| formula | space group | theory | minimum Mg–In interatomic distance [Å] | minimum Mg–Pd interatomic distance [Å] | minimum In–In interatomic distance [Å] |
|---|---|---|---|---|---|
| Mg6PdIn5 | Cmmm | r2SCAN | 2.91 | 2.93 | 3.10 |